Simulation summary

Pb3SnO8 [Immm] by r²SCAN -> incompressibility 153 GPa
Zr24GeO47 [P1, #1] by r²SCAN -> magnetization M 0.0 Bohr magnetons per atom
Gd3CuO6 [P-1, #2] by HSE -> mean atomic volume 13 Å3/atom
NiGaSi [F-43m, #216] by r²SCAN -> mean atomic volume 14 Å3/atom
InGaAs2 [Pca21] by r²SCAN+rVV10 -> mean atomic volume 25 Å3/atom
MoSn15Ge31Si16As [P1, #1] by r²SCAN (remark: the magnetic order is undecided) -> highest magnetic moment on any atom 0.72 μB, magnetization 0.01 T, FM stabilisation energy against the most favourable competing order 1 meV per magnetic atom
diniobium carbide [Pnnm, #58] by r²SCAN -> theoretical density 7.82 g/cm³, formation energy ΔEcp relative to the most competing phases 11 meV per atom, cohesive energy Ec 7.41 eV/atom, electronic density of states at the Fermi level N(EF) 0.40 per eV per atom [expt.: Nb2C (hexagonal): density = 7.8 g/cm³ (298 K); Nb2C (hexagonal, P63/mmc): cohesive energy = 8.1 eV per atom (atomization energy from thermochemical data at 298 K)]
La5Se4S4 [I-4, #82], (001) surface by r²SCAN+rVV10 -> work function φ 3.8 eV
Sc3HfN [P-3m1, #164], He interstitial (He_i) by r²SCAN -> binding energy of a single interstitial He atom -1.56 eV, ΔV_rel(He_i) 4.0 Å^3, change in total magnetization of the cell upon insertion of one He atom 0.39 μB
CsRbC2O4 [Pnma, #62] by r²SCAN+rVV10 -> heat of formation -1.7 eV/atom
BiCuS2 [Pnma, #62], (001) surface by r²SCAN+D4 -> ionisation energy 5.4 eV
TaNi5PtTe2 [C2/m, #12], (100) surface by r²SCAN (remark: on (100), next to Pt) -> dissociative adsorption barrier of gas-phase H2O (r2SCAN) 1.13 eV, dissociation barrier of adsorbed H2O (r2SCAN) 1.29 eV, ETS(H2O dissociation, r²SCAN) 1.13 eV, EFS(H2O dissociation, adjacent fragments, r²SCAN) 0.64 eV
U4Zr5C9 [I4/mmm, #139] by r²SCAN -> theoretical density 9.91 g/cm³, formation energy ΔEcp relative to the most competing phases 18 meV per atom, cohesive energy Ec 7.27 eV/atom, electronic density of states at the Fermi level N(EF) 0.51 per eV per atom
SrAu2O4 [P42/mmc, #131] by a learned potential, on slabs that it relaxed and DFT didn't -> weighted surface energy ⟨γ⟩ from the Wulff construction (slabs optimised with an ML potential, not with DFT) 0.84 J/m^2, Wulff area fraction of the main facet family from slabs relaxed with a machine-learning potential but not with DFT 60 %, equilibrium morphology flatness from MLFF-optimised slabs without DFT re-optimisation 1, elongation of the Wulff construction from slabs optimized with a machine learning interatomic potential but not with DFT 1.65, Wulff shape sphericity (MLIP-relaxed slabs, no DFT relaxation) 0.86
Sc3AlTe4Se2 [I41/amd, #141] by HSE -> theoretical Eg (direct) 0.53 eV
Ni5Ga2C [Cmm2, #35] by r²SCAN (remark: the magnetic order is undecided) -> magnetization M 0.0 Bohr magnetons per atom
Sr3Y8GeF32 [Pm, #6] by r²SCAN0 -> mean atomic volume 13 Å3/atom
LiMg5NiScO8 [P4/mmm, #123] by r²SCAN+U -> G 125 GPa, elastic modulus 301 GPa
SnSb2Te4 [R-3m, #166] by r²SCAN+rVV10 -> heat of formation -0.2 eV/atom [expt.: formation enthalpy = -140.4 kJ/mol (298 K, EMF)]
Heusler Ru2MnSi [Fm-3m] by r²SCAN -> G 144 GPa, elastic modulus 364 GPa
Zr2Cu3 [I4/mmm, #139] by r²SCAN -> incompressibility 132 GPa
Ta14Nb4W6GeS3 [P4mm, #99] by GGA-PBEsol -> theoretical energy band gap 0.0 eV
SnGe6Si [I-42m] by evGW0 from r²SCAN -> minimum direct band gap (evGW0) 0.78 eV
IrAu15Al32 [Im-3m] by r²SCAN -> incompressibility 120 GPa